First-principles data

tetragonal Cs2Cd2AsI3 (P-4m2)
functional: r2SCAN+rVV10
shear modulus: 10 GPa
tensile modulus: 27 GPa

Ba2Sc5Pt4Sb5S2 (I-4m2)
functional: r2SCAN
shear modulus: 39 GPa
tensile modulus: 101 GPa

hexagonal Al2W3N6 (P63/mcm)
functional: r2SCAN
shear modulus: 216 GPa
tensile modulus: 523 GPa

Ti2FePd (Fm-3m)
functional: r2SCAN
shear modulus: 49 GPa
tensile modulus: 132 GPa

SbSeBr (Pnma)
functional: r2SCAN+D4
shear modulus: 9 GPa
tensile modulus: 23 GPa

Mg3VS4 (R-3m)
functional: r2SCAN+rVV10
shear modulus: 59 GPa
tensile modulus: 145 GPa

trigonal Sc6Hf7Ti3AsTe31 (P3m1)
functional: r2SCAN
shear modulus: 13 GPa
tensile modulus: 33 GPa

monoclinic Ge2MoO6 (C2/m)
functional: r2SCAN+rVV10
shear modulus: 131 GPa
tensile modulus: 335 GPa

orthorhombic WPt3 (Pmmn)
functional: r2SCAN
shear modulus: 112 GPa
tensile modulus: 300 GPa

KCuBeTiSe3S (Ama2)
functional: r2SCAN
shear modulus: 13 GPa
tensile modulus: 33 GPa

trigonal La6MgAl3AsSe13 (P3)
functional: r2SCAN
shear modulus: 26 GPa
tensile modulus: 67 GPa

hexagonal TaW3N6 (P63/mcm)
functional: r2SCAN
shear modulus: 193 GPa
tensile modulus: 469 GPa